compound	case	method	net dipole moment [D]
gaseous Ir(SiH2Cl)(hfac)Cl(CO)2	hfac: hexafluoroacetylacetonate	ωB97X-D3(BJ)	2.45
gaseous Sn(NH2)4	-	ωB97X-D3(BJ)	0.04